r²SCAN+rVV10 predicts that a gain peak (mostly the bend of OH bonded to Hf and Zn) in the infrared difference spectrum (after less before, reacting groups only, field normal to the surface, 20 cm-1 line width) of the step O-H* + HfCl4 → O-HfCl3* + HCl on ZnO(0001) (wurtzite, hydroxylated, bridging OH 5.6/nm²) (cell area 1.1 nm²) (remark: such values missed their lab check in r2SCAN+rVV10; the slab has an unscreened polarization field; the product may have lower forms) has a harmonic frequency ω of 1301 cm^-1.